Computed values

[PBEsol] hexagonal Sc2Y (space group P6/mmm, no. 191): ΔE_f = 0.1 eV per atom
[MACE-MPA-0+D3(BJ) (machine-learned potential)] NaLa2TaO6 (space group P21/c): ΔE_f = -3.3 eV per atom
[PBEsol] Ag2GeTe2Se (space group Cmc21): ΔE_f = 0.0 eV per atom
[PBEsol] tetragonal Pb2CuO4 (space group I4/mmm, no. 139): ΔE_f = -0.8 eV per atom
[HSE06] orthorhombic TaZrC2 (space group Pmmn, no. 59) (remark: doubtful: it includes the strain energy of another functional's geometry): ΔE_f = -0.9 eV per atom
[PBEsol] rhombohedral MgLaAg2 (space group R-3m, no. 166): ΔE_f = -0.3 eV per atom
[SCAN] TiNi6In (space group P4/mmm) (remark: doubtful: it includes the strain energy of another functional's geometry): ΔE_f = -0.3 eV per atom
[optB88-vdW] YHfZr2N (space group P4/mmm) (remark: doubtful: it includes the strain energy of another functional's geometry): ΔE_f = -0.7 eV per atom
[rev-vdW-DF2] monoclinic HfZr2Ti3N6 (space group C2/m, no. 12) (remark: doubtful: it includes the strain energy of another functional's geometry): ΔE_f = -1.9 eV per atom
[PBEsol+D3] LuAlB2O6 (space group R-3) (remark: doubtful: it includes the strain energy of another functional's geometry): ΔE_f = -3.0 eV per atom
[r2SCAN+SOC] monoclinic PbSnS2 (space group C2/m, no. 12) (remark: doubtful: it includes the strain energy of another functional's geometry): ΔE_f = -0.5 eV per atom
[RPA@r2SCAN] orthorhombic TiNb2C2 (space group Immm, no. 71): ΔE_f = -0.7 eV per atom
[LDA] orthorhombic CsAuPbTe2 (space group Cmme, no. 67): ΔE_f = -0.4 eV per atom
[MACE-MPA-0 (machine-learned potential)] Zn3HgS3Se (space group Amm2): ΔE_f = -0.6 eV per atom
[PBEsol] rhombohedral Ba2CaSi6 (space group R-3, no. 148): ΔE_f = -0.4 eV per atom
[optB86b-vdW] tetragonal SrCoCu2O4 (space group P4/mmm, no. 123) (remark: doubtful: it includes the strain energy of another functional's geometry): ΔE_f = -1.3 eV per atom